Simulation summary

## freestanding rutile-type TiO2 (P42/mnm) nanosheet with (110) faces and a thickness of 4 cation layers, (2×1) cell, 2 NH3(ads)/38 Å² on each side
r²SCAN+rVV10 results
remark: not checked against measurements; these methods wrongly put other TiO2 phases below rutile
0 K formation energy E_f relative to bulk rutile (P42/mnm) and NH3(g): 12.3 meV per cation